DFT results

When the band of the Si-O stretch of O bonded to Hf and Si (mixed with the Hf-O stretch of O bonded to Hf and Si; one mode per cell) at the reacting site before the step Hf-O-H* + Zr(NMe2)4 → Hf-O-Zr(NMe2)3* + HNMe2 (earlier: HfCl4 binds at O-H and loses Cl as HCl, then H2O replaces the grafted group's Cl with OH, releasing HCl (three times)) on α-cristobalite SiO2(101) with 4.9 single silanols per nm² (1.6 nm² cell) is calculated with DFT-PBEsol (remark: such values missed their lab check in r2SCAN+rVV10), the harmonic wavenumber is 1036 cm-1.